DFT results

MgLaGeSi in I41/amd
functional: DFT (r2SCAN)
bulk modulus K: 72 GPa

Al2MgSiN4 in Pmn21
functional: DFT (r2SCAN)
mean atomic volume: 10 A^3/atom

GaMg2CuSe4 in I-42m
functional: HSE06+D3
ΔH_f: -1.0 eV per atom

Bi2GeS4 in R-3m
functional: vdW-DF3-opt2
computed energy gap: 0.6 eV

NiSc4O8 in Cmmm, (001) surface, no spin
functional: r2SCAN+U+rVV10
remark: perhaps lowered by a distortion
specific surface energy: 0.8 J m⁻²

orthorhombic LuLaO3
functional: r2SCAN+U ΔSCF, scaled to measurement
position of the lowest-energy 4f-5d absorption band of trivalent cerium: 3.84 eV
E_em(Ce³⁺, 5d → 4f): 3.36 eV

Mg2Pt3Si in R-3m
functional: DFT (r2SCAN)
density ρ: 11.43 g cm⁻³
energy relative to competing phases: -10 meV/atom
cohesive energy per atom: 5.06 eV per atom
Fermi-level density of states: 0.24 per eV per atom

Hf4GaAlC2 in P-6m2, (0001) surface
functional: DFT-PBEsol
specific surface energy: 2.0 J m⁻²